Simulation summary

At the r²SCAN on r²SCAN+rVV10 geometries level, a surface Ti atom (bonded to 6 O; 1.5 Å below the adsorbate-free surface's top heavy atom) beside intact adsorbed trisilylamine on hydroxylated anatase TiO2(001), with 4.7 terminal OH per nm² (coverage 0.78 per nm²) (remark: the real surface's full reconstruction is left out) shows a ground-state partial charge on Ti from Bader analysis of 2.33 e.